Simulation summary

fluorite CeO2, substitutional iridium on the cerium site; r²SCAN (remark: the spin is unsure; this charge state isn't settled); μ_Ir in the PAW sphere at defect charge state q = +6: 1.40 Bohr magnetons; μ_Ir in the PAW sphere at defect charge state q = +3: 0.91 Bohr magnetons; μ_Ir in the PAW sphere at defect charge state q = 0: 0.80 Bohr magnetons
InAl3As4 in P-43m, cubic, substitutional rhodium on the indium site, an ordered alloy; HSE06; no-phonon line energy for electron trapping by the defect in charge state 0: 1.25 eV; relaxation energy for electron capture in charge state 0: 0.24 eV; average phonon energy ⟨ħω⟩ for electron trapping at a defect of charge 0: 27 meV; lower bound on the Huang–Rhys factor S for electron capture in charge state 0: 8.7; classical NMP barrier (e⁻ capture, initial charge state 0): 1.08 eV; photoluminescence peak energy for radiative recombination of a conduction-band electron with the defect in charge state 0: 1.01 eV